DFT results

RhCo5 (P-62m) was studied in r2SCAN+rVV10, where its E_f equals 0.0 eV/atom.
Ca2Ag2CuNi7 intermetallic (Pm, monoclinic) was studied in HSE06, where its E_f equals 0.1 eV/atom.
the titanium rhodium boride TiRh2B4 (Immm, orthorhombic) was studied in RPA@r2SCAN (remark: doubtful: it includes the strain energy of another functional's geometry), where its E_f equals -0.6 eV/atom.
Within PET-OMat-S (machine-learned potential), the tantalum antimonide Ta8Sb (I4/mmm, tetragonal) is found to have an E_f of 0.0 eV/atom.
the lanthanum scandium lutetium oxide La2ScLuO6 (Pm, monoclinic) was studied in PBEsol, where its E_f equals -3.5 eV/atom.
the titanium vanadium silicide TiVSi (P4/nmm, tetragonal) was studied in r²SCAN, where its E_f equals -0.7 eV/atom.
Within PBEsol, W3In (P4/mmm) is found to have an E_f of 0.5 eV/atom.
Within r²SCAN, the strontium chromium niobium oxide Sr2CrNbO6 (Fm-3m, cubic) (spins ferromagnetic) is found to have an E_f of -3.1 eV/atom.